Calculated properties

- aluminum nitride (AlN), Ru replacing Al, charge -1, spin 1, about C3v symmetry, nucleus: Al with 4 N at 1.82 to 1.90 Å, 3.15 Å from the atom with the most spin, mean of 6 alike: HSE (remark: the ground state is unsure) aluminum-27 nuclear quadrupole coupling eQV_zz/h -5.55 MHz, EFG asymmetry parameter η 0.15, Voronoi spin population of the atom 0.020 electrons, atomic s spin population ρ<sub>s</sub> (PAW sphere) 0.001 electrons, integrated p spin density inside the atomic PAW sphere 0.002 electrons, d contribution to the site's PAW-sphere spin magnetisation 0.005 electrons
- alpha-aluminum oxide, interstitial Rh, charge +1, spin 1, about S6 symmetry, nucleus: Al with 6 O at 1.83 to 1.98 Å, 3.7 Å from the atom with the most spin, mean of 6 alike: DD-PBE0 on HSE06 geometries aluminum-27 nuclear quadrupole coupling eQV_zz/h -3.79 MHz, Voronoi spin population of the atom 0.003 electrons